Calculated properties

TaPt₂S₅Te (Cm) was studied in BEEF-vdW, where its E_f equals -0.45 eV per atom. Within HSE06, Zr₄CuGaC₂ (P-6m2) (remark: doubtful: it includes the strain energy of another functional's geometry) is found to have an E_f of -0.66 eV per atom. Within r2SCAN+SOC, ordered Zr₀.₇₅Hf₀.₂₅Zn (P4/mmm) is found to have an E_f of -0.30 eV per atom. Within LDA, PbHgSn₂Se₄ (C2/m) is found to have an E_f of -0.34 eV per atom.